Calculated properties

With DFT (r2SCAN), we obtain for Ca₂MgPd₂ [No. 71] a magnetic moment of 0.00 μ_B/atom. With DFT (r2SCAN), we obtain for LaBi2O4Cl [P21/c] a magnetic moment of 0.00 μ_B/atom. Calculations on beta-calcium nitride with DFT (r2SCAN) yield a magnetic moment of 0.00 μ_B/atom. Calculations on tellurium [No. 152] with DFT (r2SCAN) yield a magnetic moment of 0.00 μ_B/atom. Calculations on Ba₂Ti₆O₁₃ [No. 12] with DFT (r2SCAN) yield a magnetic moment of 0.00 μ_B/atom. Calculations on NdBO3 [P-1] with DFT (r2SCAN) (remark: 4f moments left out) yield a magnetic moment of 0.00 μ_B/atom. Calculations on Mn₃Pd₅ [No. 65] with revTPSS yield a magnetic moment of 0.50 μ_B/atom. Calculations on Ir₄CuGa₃ [No. 139] with DFT (r2SCAN) yield a magnetic moment of 0.00 μ_B/atom.